First-principles data

Task: estimate the optB86b-vdW on r2SCAN geometries result for migration of the Au vacancy in gold (Fm-3m) (diffusion of the material's own atoms).
Answer: diffusion activation energy at the equilibrium vacancy concentration 1.19 eV

Q: What does r2SCAN meta-GGA give for Ni diffusing by the vacancy mechanism in dipalladium silicide (P-62m) (substitutional on the Pd site, paired with a Pd vacancy, chemical potentials limited by the elemental phases or spontaneous vacancy formation, competing compounds neglected) (remark: this method missed its lab check; diffusion in real samples may be far faster)?
A: The activation energy of diffusion with equilibrium vacancies, Pd-rich is 2.66 eV and the activation energy of diffusion with equilibrium vacancies, Si-rich is 1.62 eV.

Task: estimate the RPBE on r2SCAN geometries result for Zn diffusing by the vacancy mechanism in niobium disilicide (P6$_2$22) (substitutional on the Si site, paired with a Si vacancy, chemical potentials limited by the elemental phases or spontaneous vacancy formation, competing compounds neglected) (remark: the same calculation in r2SCAN missed its lab check; diffusion in real samples may be far faster).
Answer: activation energy of diffusion with equilibrium vacancies, Nb-rich 2.26 eV and activation energy of diffusion with equilibrium vacancies, Si-rich 3.05 eV

Task: estimate the optB86b-vdW on r2SCAN geometries result for Mn diffusing by the vacancy mechanism in hafnium diboride (P6/mmm) (substitutional on the Hf site, paired with a Hf vacancy, chemical potentials limited by the elemental phases or spontaneous vacancy formation, competing compounds neglected) (remark: the same calculation in r2SCAN missed its lab check; may not be converged with the cell's size; diffusion in real samples may be far faster).
Answer: activation energy of diffusion with equilibrium vacancies, Hf-rich 10.01 eV and activation energy of diffusion with equilibrium vacancies, B-rich 6.89 eV

Q: What does optB86b-vdW on r2SCAN geometries give for Y diffusing by the vacancy mechanism in tantalum mononitride (P-6m2) (substitutional on the Ta site, paired with a Ta vacancy, chemical potentials limited by the elemental phases or spontaneous vacancy formation, competing compounds neglected) (remark: the same calculation in r2SCAN missed its lab check; diffusion in real samples may be far faster)?
A: The activation energy of diffusion with equilibrium vacancies, Ta-rich is 6.63 eV and the activation energy of diffusion with equilibrium vacancies, N-rich is 3.96 eV.

Q: What does r2SCAN meta-GGA give for Sn diffusing by the vacancy mechanism in dinickel silicide (Pnma) (Ni-site species + V_Ni pair, cell setting b < a < c, chemical-potential range cut off by elemental precipitation or spontaneous vacancies, stability against other compounds not imposed) (remark: this method missed its lab check; an upper bound; diffusion in real samples may be far faster)?
A: The activation energy of diffusion with equilibrium vacancies, Ni-rich is 2.05 eV and the activation energy of diffusion with equilibrium vacancies, Si-rich is 1.26 eV.

Task: estimate the r2SCAN meta-GGA result for Cr diffusing by the vacancy mechanism in nickel monoaluminide (Pm-3m) (substitutional on the Ni site, paired with a Ni vacancy, chemical potentials limited by the elemental phases or spontaneous vacancy formation, competing compounds neglected) (remark: this method missed its lab check; an upper bound; diffusion in real samples may be far faster).
Answer: activation energy of diffusion with equilibrium vacancies, Ni-rich 3.85 eV and activation energy of diffusion with equilibrium vacancies, Al-rich 2.79 eV

Task: estimate the RPBE on r2SCAN geometries result for Au migration by the vacancy mechanism in OsAl (Pm-3m) (on Al's site, paired with a vacancy of Al, rich limits set by the pure elements or spontaneous vacancies, ignoring other compounds) (remark: the same calculation in r2SCAN missed its lab check; a lower, disordered structure isn't counted; an upper bound; diffusion in real samples may be far faster).
Answer: activation energy of diffusion with equilibrium vacancies, Os-rich 5.28 eV and activation energy of diffusion with equilibrium vacancies, Al-rich 6.01 eV

Q: What does optB86b-vdW on r2SCAN geometries give for Ca diffusing by the vacancy mechanism in platinum dialuminide (Fm-3m) (substitutional on the Al site, paired with an Al vacancy, chemical potentials limited by the elemental phases or spontaneous vacancy formation, competing compounds neglected) (remark: the same calculation in r2SCAN missed its lab check; diffusion in real samples may be far faster)?
A: The activation energy of diffusion with equilibrium vacancies, Pt-rich is 1.34 eV and the activation energy of diffusion with equilibrium vacancies, Al-rich is 2.67 eV.

Q: What does r2SCAN meta-GGA give for Mn migration by the vacancy mechanism in V2N (P-31m) (on V's site, paired with a vacancy of V, rich limits set by the pure elements or spontaneous vacancies, ignoring other compounds) (remark: this method missed its lab check; diffusion in real samples may be far faster)?
A: The activation energy of diffusion with equilibrium vacancies, V-rich is 5.10 eV and the activation energy of diffusion with equilibrium vacancies, N-rich is 3.45 eV.

Task: estimate the optB86b-vdW on r2SCAN geometries result for Au diffusing by the vacancy mechanism in vanadium aluminium carbide (P6$_3$/mmc) (on the Al sublattice, in a pair with one Al vacancy) (remark: the same calculation in r2SCAN missed its lab check; diffusion in real samples may be far faster).
Answer: equilibrium-vacancy diffusion activation energy with μ_Al set to bulk Al 3.58 eV

Task: estimate the PBEsol on r2SCAN geometries result for Ru migration by the vacancy mechanism in Ag (Fm-3m) (on Ag's site, paired with a vacancy of Ag) (remark: the same calculation in r2SCAN missed its lab check on differences between solutes).
Answer: diffusion activation energy at the equilibrium vacancy concentration 2.35 eV and E$_a$ for diffusion at constant c$_v$ 1.36 eV

Q: What does optB86b-vdW on r2SCAN geometries give for Be diffusing by the vacancy mechanism in RuTi (Pm-3m) (substitutional on the Ti site, paired with a Ti vacancy, chemical potentials limited by the elemental phases or spontaneous vacancy formation, competing compounds neglected) (remark: the same calculation in r2SCAN missed its lab check; may not be converged with the cell's size; an upper bound; diffusion in real samples may be far faster)?
A: The activation energy of diffusion with equilibrium vacancies, Ru-rich is 4.97 eV and the activation energy of diffusion with equilibrium vacancies, Ti-rich is 6.50 eV.

Q: What does RPBE on r2SCAN geometries give for vanadium diffusing by the vacancy mechanism in titanium diboride (P6/mmm) (substitutional on the Ti site, paired with a Ti vacancy, chemical potentials limited by the elemental phases or spontaneous vacancy formation, competing compounds neglected) (remark: the same calculation in r2SCAN missed its lab check; may not be converged with the cell's size; diffusion in real samples may be far faster)?
A: The activation energy of diffusion with equilibrium vacancies, Ti-rich is 10.55 eV and the activation energy of diffusion with equilibrium vacancies, B-rich is 7.45 eV.

Task: estimate the RPBE on r2SCAN geometries result for Pd migration by the vacancy mechanism in ZrC (Fm-3m) (on C's site, paired with a vacancy of C, rich limits set by the pure elements or spontaneous vacancies, ignoring other compounds) (remark: the same calculation in r2SCAN missed its lab check; diffusion in real samples may be far faster).
Answer: activation energy of diffusion with equilibrium vacancies, Zr-rich 2.76 eV and activation energy of diffusion with equilibrium vacancies, C-rich 3.64 eV

Q: What does optB86b-vdW on r2SCAN geometries give for La diffusing by the vacancy mechanism in Ni$_2$Al$_3$ (P-3m1) (substitutional on the Al site, paired with an Al vacancy, chemical potentials limited by the elemental phases or spontaneous vacancy formation, competing compounds neglected) (remark: the same calculation in r2SCAN missed its lab check; diffusion in real samples may be far faster)?
A: The activation energy of diffusion with equilibrium vacancies, Ni-rich is 1.67 eV and the activation energy of diffusion with equilibrium vacancies, Al-rich is 2.70 eV.